Crystal & Symmetry & System & Functional & Remark & Electronic DOS in a window of about ±0.2 eV centered on the Fermi energy [states/eV per atom] \\
\hline
calcium nickel oxide CaNiO2 & P4/mmm & pressurized to 8 GPa & r2SCAN-L & doubtful: the average over energy may be far from the value at the Fermi level itself, and can even change the other way & 0.508 \\